First-principles data

Q: What does r²SCAN+rVV10 give for the band of the C-H stretch of CH bonded to two C and Ru (5 modes per cell) at the reacting site before the step O-Ru(C5H5)* + HCOOH → O-Ru(O2CH)* + CpH (earlier: RuCp2 binds at O-H and loses Cp as CpH) on OH-terminated α-cristobalite SiO2(101) with 4.9 single Si-OH groups per nm² (in-plane cell area of 1.6 nm²) (remark: not checked against measurements)?
A: The infrared intensity (per cell, field normal to the surface) is 2.8 km/mol.